[r²SCAN on r²SCAN+rVV10 geometries] amorphous SiO2 with 4.1 OH groups/nm², Si atom (in C6H14NSi; bonded to N and 2 C, and to O of the surface) of the adsorbed product of the step O-H* + SiMe3(NC4H8) → O-SiMe2(NC4H8)* + CH4, surface coverage 0.69 nm⁻² (remark: one small patch, and a learned potential made the glass; the surface is metastable, as it has a lower form; the product may have lower forms): Bader charge of Si (ground state) = 2.97 e, Bader charge of Si (with the core hole, counting its charge) = 2.49 e, adsorbate's gain of Bader electrons with the core hole (which overstates the charge transfer) = 0.21
[scalar-relativistic MP2] isolated neutral Cd–I atom pair, lowest-lying state found, classical elastic scattering, repulsive part of the interaction, vs. relative kinetic energy (remark: not checked against measurements): momentum-transfer cross section (at 100 eV) = 5.52 Å²
[LAK + Landauer transport] asymmetric 33.6° grain boundary (-2 -13 5)/(-3 -3 2) (Σ33) in CsCl-type ScAl (remark: the same calculation in r2SCAN missed its lab check on pure metals' clean boundaries; a lower structure may exist; may depend on the cell's size; a form of nearly equal energy has another resistance): specific resistance = 4.50 fΩ m², mean electron reflection probability = 62.6 %, Landauer conductance per area = 0.1392 ×10¹⁵ S/m²
[DFT-r2SCAN] Rh in Fm-3m, #225, [100] tensile test at a constant confining pressure of 4 GPa, other stresses relaxed, stress and strain measured from the hydrostatically compressed state (remark: run without spin, though a magnetic state lies lower at the highest stress): lowest phonon frequency (over a small supercell's wavevectors without the translations, negative if imaginary, at 10% tensile strain) = 1.65 THz
[ωB97M-V/SMD//B3LYP-D4 with no outer waters] aqueous-phase [SbF2(OH)(H2O)2], five-coordinate, distorted square pyramid, S = 0: lowest Wiberg bond order from Sb to F = 0.50, highest Wiberg bond order from Sb to F = 0.51, Wiberg bond order from Sb to hydroxide = 0.72, lowest Wiberg bond order from Sb to water = 0.13, highest Wiberg bond order from Sb to water = 0.15
[HSE06 on r²SCAN geometries] SiC in P63mc, #186, single-layer Shockley stacking fault, (3,1) in Zhdanov's notation, in the (0001) plane, 4H stacking, Zhdanov sequence taken in the direction of the Si face, biaxially stretched by 2% in the plane, periodic fault separation of 50 Å (remark: not checked against measurements): theoretical band gap without the fault = 3.056 eV
[r²SCAN+rVV10//rev-vdW-DF2] SiI2N(CH3)2* dissociation into N(CH3)2* + SiI2* on the silicon-terminated (210) surface of TiSi (b < c < a setting) (remark: not checked against measurements; a bond is so stretched that an adsorbate may be little more than its pieces): reaction energy (each species adsorbed separately) = 0.25 eV
[rev-vdW-DF2] Ti(CH3CH(CH3)O)3(CH3C(CH3)O) adsorbed on Al-terminated Al3Ti(110): net Bader charge on the adsorbate = -2.53 e, work function change on adsorption (one adsorbate per 1.87 nm²) = -0.85 eV, highest harmonic wavenumber of the adsorbate = 3033 cm-1
[r²SCAN+rVV10] ZnO(0001) (wurtzite, hydroxylated, bridging OH 5.6/nm²), aniline adsorbed, A = 1.08 nm² per cell (remark: not checked against measurements; includes a rearrangement of the surface; the polar slab has an unscreened field): molecular adsorption energy (negative if bound) = -1.69 eV
[rev-vdW-DF2] H-passivated diamond(111) with a single H on each top-layer C, band of the Mo-Cl stretch of Cl bonded to Mo (mixed with the skeletal bend at Mo bonded to C, Cl and two O; one mode per cell) at the reacting site after the step C-H* + MoO2Cl2 → C-MoO2Cl* + HCl, in-plane cell area of 0.9 nm² (remark: not checked against measurements; the product may have lower forms): infrared intensity (per cell, field normal to the surface) = 10 km/mol
[r²SCAN-D4/SMD//B3LYP-D4] Si–N bond-breaking reaction between HF and Si(OH)2-NH in the Si3N4 model ring Si(OH)2NH(SiH2NH)3 under aqueous conditions, 3 extra explicit H2O, [etchant] = 1 M, associative pathway (remark: this method missed its lab check): Gibbs energy of the reactant complex relative to the separated reactants (25 °C) = 20.4 kJ/mol, Gibbs energy of the first transition state relative to the separated reactants (Si-F forms, 25 °C) = 42.0 kJ/mol, Gibbs energy of the first intermediate relative to the separated reactants (adduct, 25 °C) = 1.8 kJ/mol, Gibbs energy of the second intermediate relative to the separated reactants (adduct, 25 °C) = 0.2 kJ/mol, Gibbs energy of the second transition state relative to the separated reactants (Si-N breaks, 25 °C) = 8.7 kJ/mol, Gibbs energy of the product complex relative to the separated reactants (25 °C) = -39.4 kJ/mol
[ωB97X-D3(BJ)] product complex of the gas-phase ligand exchange Ir(acac)(CO)2 + SiH2Cl2 → IrCl(CO)2 + SiH2ClOC(CH3)(CHC(CH3)(O)), singlet; acac: acetylacetonate: Ir-O distance (bond that the reaction breaks) = 3.46 Å, Ir-O Mayer bond order (bond that the reaction breaks) = 0.00, Si-Cl distance (bond that the reaction breaks) = 3.41 Å, Si-Cl Mayer bond order (bond that the reaction breaks) = 0.06, Ir-Cl distance (bond that the reaction forms) = 2.35 Å, Ir-Cl Mayer bond order (bond that the reaction forms) = 0.64
[rev-vdW-DF2] the reaction cyclo[CH(SiH)CHCHCHCH]* → cyclo[CH(Si)CHCHCHCH]* + H* on Si-terminated TaSi2(10-12) (remark: this method missed its lab check): activation barrier from the adsorbed reactant = 0.03 eV
[HSE06-D3(BJ)//r²SCAN+rVV10] amorphous Si3N4 with 4.3 NH2 and 4.3 NH per nm², reaction Mo(CO)6 → MoC6O6(NH2)* (in which the surface's Si-N bond parts, with what it took from the surface in brackets) at a full inhibitor layer of 1,2,4-triazole (bound by triazole + NH2* → C2H2N3* + NH3; 3.4 per nm²), 1.16 nm² cell (remark: not checked against measurements; its edge-sharing tetrahedra may be unusually reactive; one patch of a glass that a learned potential made; the slab has a lower form): transition-state energy (relative to the separated reactants) = 1.31 eV, activation barrier (from the adsorbed state) = 1.99 eV, shift of the transition-state energy by the inhibitor (inhibited less uninhibited surface, each at its best site) = 0.43 eV, reaction energy (from the separated reactants to the adsorbed products) = -0.39 eV
[DFT-PBEsol] (10-10) face of AlN whose topmost Al atoms each carry one NH2 and whose topmost N atoms each carry one H, band of the symmetric N-H stretch of weakly hydrogen-bonded NH2 bonded to Al (2 modes per cell) at the reacting site before the step N-H* + SiMe3(NMe2) → N-SiMe3* + HNMe2, in-plane cell area of 0.9 nm²: mean length of the stretching bonds = 1.029 Å
[ωB97X-D3(BJ)] gaseous CS2⁻, doublet, anion of: carbon disulfide: zero-point energy = 0.138 eV